Calculated properties

When the band of the bend of GeH bonded to three Ge (2 modes per cell) at the reacting site after the step GeH4(g) → GeH3* + H* (at the two atoms of one dimer (bare Ge and bare Ge)) on bare germanium (001) surface with a 2×1 reconstruction (2.6 nm² supercell) is calculated with r2SCAN+rVV10 (remark: the product may have lower forms), the intensity-weighted ⟨ν̃_harm⟩ is 559 cm-1 and the harmonic wavenumber ν̃ of the deuterated analogue (D instead of H) is 399 cm-1.
When the reaction of Ga(OH)F(H2O)–OGa(OH)2(H2O) (model compound for Ga2O3) with HF and the H3O⁺ ion that cleaves the Ga–O linkage in water (3 more waters included explicitly, 1 mol dm⁻³ etchant with its components already associated, metal first takes up the new ligand) is calculated with r2SCAN-D4/SMD//B3LYP-D4 (remark: this method missed its lab check; the change with temperature is unreliable; the metal has fewer neighbors than in many solids, so may react far more easily than its film; the metal may hold too few waters; ωB97M-V's barriers on metals are below measured ones; forms with a further bridge, which can be much lower, were left out), the log10(k_Eyring/s⁻¹) per bond at 80 °C with 1 mol/L pre-associated etchant is 8.2.
When Os on the Si site in low quartz (SiO2) (charge -1, spin 3/2, about C2 symmetry, nucleus: Si with 4 O at 1.60 to 1.62 Å, 3.03 Å from the atom with the most spin, mean of 2 alike) is calculated with HSE06 (remark: the isotropic part lacks core polarization), the ²⁹Si principal hyperfine coupling constant (smallest in magnitude) is -2.84 MHz, the ²⁹Si A-tensor principal component of second-largest magnitude is -3.62 MHz and the largest-magnitude principal value of the ²⁹Si hyperfine tensor is -5.46 MHz.
When a surface N atom (bonded to 5 Ti, and to W of the adsorbate; level with the adsorbate-free surface's top heavy atom) beside reacted WCl6 (split into Cl4W (on N and Ti) and 2 × Cl (on Ti)) on clean (100)-oriented TiN surface (0.86 nm⁻² coverage) is calculated with r2SCAN+rVV10 (remark: other products may be lower), the d_min(N–Ti) is 1.99 angstrom, the maximum bond distance r_max(N–Ti) is 2.20 angstrom and the r(N_surf–W_ads) is 1.99 angstrom.
We ran r2SCAN+rVV10//rev-vdW-DF2 on the reaction SiHCl3* → SiHCl2* + Cl* on Si-terminated tetragonal MoSi2(112) precovered with 19.4 Mo per nm² (1.24 nm² cell) (remark: not checked against measurements; an adsorbed state may be short-lived; it may split as it lands; the surface itself rearranges; the layer rearranges into a lower form than its reference; a pose with a barely broken bond is lower) and found that its reaction energy E_rxn, non-interacting separate adsorbates is -3.68 eV.
We ran DD-r2SCAN on La on the Zr site next to an O monovacancy in HfZrO4 in #7 (O position, neighbour shell 1 Hf + 2 Zr averaging 2.11 Å, spin moment 1 μB at q = +2, 0 μB at q = +1) (remark: such values missed their lab check) and found that its effective phonon energy ħΩ in charge state +2, along the +2/+1 configuration coordinate is 29 meV, its ΔE_rel at q = +1, initial geometry q = +2 is 1.44 eV, its Huang–Rhys factor for lattice relaxation after the charge-state change +2 → +1, evaluated in charge state +1 is 41, its effective phonon energy ħΩ in charge state +1, along the +2/+1 configuration coordinate is 31 meV and its emission FWHM at 0 K for electron capture in charge state +2 is 0.59 eV.
We ran rev-vdW-DF2 on the band of the bend of CH bonded to two C (mixed with the C-C stretch of CH bonded to two C; the highest in wavenumber of 9 such; one mode per cell) at the reacting site after the step Si-H* + SiPh(OMe)3 → Si-SiPh(OMe)2* + MeOH on H-terminated Si(100)-(2×1) (one H per dimer atom) (1.2 nm² supercell) (remark: the product may have lower forms) and found that its harmonic vibrational wavenumber ν̃ is 1471 cm-1.
When complex of Cr_Mo and a nearby H adatom in unsupported monolayer 2H-MoTe2 is calculated with rev-vdW-DF2, the preferred charge state when the Fermi level lies at the middle of the band gap is 0.00 e.
We ran LAK on r2SCAN geometries on an In atom (neighbours O at 2.05, 2.09, 2.11, 2.16 and 2.24 Å; nearest metal In at 3.13 Å; 3.68 Å from the defect) at an O vacancy (charge +2; the missing O was bonded to 3 In and 1 Ga; nearest metals Ga at 2.0 Å, In at 2.3 Å, In at 2.4 Å, In at 2.9 Å and In at 3.5 Å) in amorphous In-Ga-Zn oxide (In:Ga:Zn = 10:1:1) (remark: such values missed their lab check, which had only other elements; a learned potential made the glass; includes a lasting rearrangement of the glass) and found that its C_Q(¹¹⁵In) is 269 MHz and its electric-field-gradient (EFG) asymmetry η is 0.64.
When C on the O site in baddeleyite (ZrO2) (4-coordinate O site, mean O–Zr bond length 2.21 Å, spin-only moments 0 μB (charge 0) and 1 μB (charge -1), charge 0 in a higher-lying local minimum) is calculated with r2SCAN (remark: one charge is never the lowest (negative U); a lower electronic state was found; such energies were too low in their lab check), the vertical electron photoionization energy of the defect in charge state -1 is 3.93 eV.
When Pt on the Sn site in tetragonal rutile SnO2 (charge +1, spin 1/2, about D2h symmetry, nucleus: O with 1 Pt at 1.94 Å and 2 Sn at 2.16 Å, 1.94 Å from the atom with the most spin, mean of 2 alike) is calculated with HSE06, the ¹⁷O hyperfine coupling (A_xx + A_yy + A_zz)/3 is -20.0 MHz, the ¹⁷O anisotropic HFCC A_aniso (A∥ = A_iso + 2A_aniso) is -34.2 MHz, the e²qQ/h for ¹⁷O is -5.74 MHz, the EFG asymmetry (V_xx − V_yy)/V_zz is 0.36, the local spin population from Voronoi analysis is 0.207 electrons and the local s-channel spin population (PAW-sphere projection) is 0.004 electrons.
We ran PBEsol on the band of the rock of CH3 bonded to Si (the highest in wavenumber of 3 such; 3 modes per cell) at the reacting site after the step S-H* + SiMe3(NMe2) → S-SiMe3* + HNMe2 on zinc-blende ZnS(110) with 1 ML of H2S (one per surface Zn), one-third dissociated into SH and H (1.2 nm² supercell) (remark: the product may have lower forms) and found that its intensity-weighted ⟨ν̃_harm⟩ is 831 cm-1.